{"compound": "rhombohedral Ti₄FeC₂N₃", "space_group": "R3m, rhombohedral", "method": "TM", "DOS near EF (about ±0.2 eV) [states/eV per atom]": 0.192}
{"compound": "monoclinic HfZr₂S₂Te₄", "space_group": "Cm, monoclinic", "system": "-1.2% (001) biaxial strain", "method": "r2SCAN+D3(BJ)", "DOS near EF (about ±0.2 eV) [states/eV per atom]": 0.181, "strain-induced change in total energy [meV per atom]": 2.878, "⟨σ∥⟩ (tension positive) [GPa]": -1.230}